Within hybrid DFT (HSE06), Sr2ScAuO6 (Fm-3m) (remark: doubtful) is found to have a directionally averaged hole effective mass (harmonic mean) of 1.206 mₑ.

LaCuSb2O7Cl (P4/mmm) was studied in hybrid DFT (HSE06), where its theoretical band gap equals 0.00 eV.

Within DFT (PBEsol), MoNi5 (P-62m) is found to have a theoretical band gap of 0.00 eV.

Within PBEsol+DMFT, FeRu2Ga (Fm-3m) (at 6 GPa) is found to have a long-time d-shell moment in the paramagnet (maximum over sites) of 2.526 μ_B and a maximum instantaneous local moment of a d shell of 2.771 μ_B.

HgAs2 (Pna21) was studied in DFT (r2SCAN), where its average electron effective mass equals 0.12 mₑ.

Within TASK, As4SnS8 (F-43m) (external pressure of 4.5 GPa) is found to have a directionally averaged hole effective mass (harmonic mean) of 0.679 mₑ and a median of the optical transition energies of 4.446 eV.

ordered ZrPtTe1.5Se2.5 (Pm) was studied in r2SCAN+rVV10, where its cell length a equals 6.669 Å, its unit cell dimension b equals 3.853 Å, its lattice constant c equals 11.98 Å, its ρ equals 7.285 g/cc, its mean distance to the closest neighbouring atom equals 2.659 Å and its β (conventional cell) equals 90.09 deg.

Sn4H8N2S2 (C2/c) was studied in GW (G0W0 from r2SCAN), where its theoretical band gap equals 2.74 eV.

Within DFT (PBEsol), Sc6SnTe4S (C2/m) is found to have a ΔH_f of -1.23 eV atom⁻¹.

Within hybrid DFT (HSE06), ZrNi2Zn3 (P6/mmm) (remark: doubtful: it includes the strain energy of another functional's geometry) is found to have a ΔH_f of -0.32 eV atom⁻¹.

rock-salt InP was studied in HSE03, where its electronic density of states near the Fermi level (within about 0.2 eV) equals 0.454 states/eV per atom and its mean carrier speed at the Fermi energy equals 7.880 10⁵ m/s.

CaPtGa6 (P4/mmm) (-0.5% biaxial strain in the (001) plane) was studied in PET-OMAD-S (machine-learned potential), where its atomic volume equals 18.6 A^3/atom.